interstitial O near the interface of SiO2 on Si0.5Ge0.5(001) strained to Si, 0.3 Å into the amorphous SiO2 from interface 1, bonded to 2 Si at charge 0, bonded to 2 Si at charge -2 by hybrid DFT (HSE06) (remark: one site in one model; one charge is only metastable; its rebonding leaves an atom further out short of a bond; this method missed its lab check) → transition level above valence band of Si0.5Ge0.5 (0/-1) 3.36 eV, transition level below conduction band of Si0.5Ge0.5 (0/-1) -2.62 eV, transition level above valence band of amorphous SiO2 (0/-1) 7.37 eV, transition level below conduction band of amorphous SiO2 (0/-1) 0.10 eV, transition level above valence band of Si0.5Ge0.5 (0/-2) 2.00 eV, transition level below conduction band of Si0.5Ge0.5 (0/-2) -1.26 eV
Si vacancy with added 2 H near the interface of pseudomorphic Si0.5Ge0.5 on Si(001), 3.4 Å on the silicon side of interface no. 1 by hybrid DFT (HSE06) (remark: one site in one model; this method missed its lab check) → transition level above valence band of Si0.5Ge0.5 (0/-1) 0.41 eV
a Si dangling bond (backed by one Ge, one O and one Si) with Sb in place of the Si near the interface of HfO2/SiO2 on Si0.5Ge0.5(001) strained to Si, 0.6 Å into the Si0.5Ge0.5 from interface 1, the upper (001) face of Si0.5Ge0.5 against SiO2 by DFT (r2SCAN) (remark: one site in one model; one charge is only metastable; the same calculation in HSE06 missed its lab check) → transition level above valence band of Si0.5Ge0.5 (0/-1) 0.78 eV, transition level above valence band of Si0.5Ge0.5 (0/-2) 0.73 eV, transition level above valence band of Si0.5Ge0.5 (-1/-2) 0.69 eV